Computed values

* tetragonal lead titanate in P4mm, #99, Mg replacing Ti, 1 of 8 replaced: HSE (remark: doubtful: it includes the strain energy of another functional's geometry) energy of substitution 6.46 eV
* hexagonal Co$_{3}$NiCu$_{2}$ in P$\bar{6}$m2, #187: r²SCAN volume per atom 10.9 Å^3/atom